DFT results

Neutral copper on the silicon site (Cu(Si)) (next to 4 Ir and 1 Si) in Sr2Ir2CuSi3 [Amm2] (periodic cell with 32 atoms) was studied in HSE06, where its density of states within about 0.4 eV of the Fermi energy equals 0.304 states/eV per atom.
Within rev-vdW-DF2, ordered PtSe1.5S0.5 [P2/m] is found to have a density of states within about 0.4 eV of the Fermi energy of 0.205 states/eV per atom and an enthalpy of mixing ΔH_mix from the R-3m end members PtS2 and PtSe2 of 4.544 meV/atom.